With r2SCAN, we obtain for Li2NiF4 (lithium tetrafluoronickelate(II)) (P2) (remark: the magnetic order is undecided) a maximum on-site magnetic moment of 1.71 Bohr magnetons, a net magnetization of 0.20 T and a magnetic energy difference ΔE = E_other − EFM (lowest-energy other order) of -16 meV per magnetic atom.